Calculations on Cs2MnSnTe4 [Fddd] with r²SCAN+rVV10 yield an electrons per atom (filled shells, Sn 5p) of 2.4, an electrons per atom (filled shells, Te 5s) of 1.8, a band centre from the valence band top (filled shells, Te 5s) of -10.33 eV, an electrons per atom (filled shells, Te 5p) of 4.7 and a band centre from the valence band top (filled shells, Te 5p) of -1.65 eV.